- WS2 (2H polytype, P63/mmc) containing 7.7×10²⁰ N atoms per cm³ on 2.08% of its S lattice sites, bulk layered host at its undoped r2SCAN+rVV10 lattice constants, regularly spaced neutral dopants, without spin-orbit effects: TASK on r2SCAN+rVV10 geometries (remark: not checked against measurements) Fermi level position below the VBM in a rigid-band model of the undoped host with the same number of holes 0.441 eV, rigid-band density of states at the Fermi level of the undoped host at the same hole concentration 3e+21 per eV per cm³
- amorphous HfO2 with 6.7 F per nm², ligand transfer F* + SiCl2(CH3)2 → Cl* + SiFCl(CH3)2, which hands Cl to a top Hf atom (originally bonded to 5 F and 1 O), 1.19 nm² cell: transition-state theory on rev-vdW-DF2//r2SCAN+rVV10 (remark: r2SCAN+rVV10 missed its lab check on barriers; a higher saddle may lie on the way; one patch of a glass that a learned potential made; the barrier may be largely the molecule's release from another site; the surface is metastable, as it has a lower form) lg(r/s⁻¹) per free surface site at 150 °C, starting from the gas at a pressure of 1 Torr -4.1, lg(r/s⁻¹) per free surface site at 250 °C, starting from the gas at a pressure of 1 Torr -3.3, lg(r/s⁻¹) per free surface site at 350 °C, starting from the gas at a pressure of 1 Torr -2.8, log10 of the rate constant (s⁻¹) from the adsorbed state at 150 °C -1.4, log10 of the rate constant (s⁻¹) from the adsorbed state at 250 °C 1.0, log10 of the rate constant (s⁻¹) from the adsorbed state at 350 °C 2.7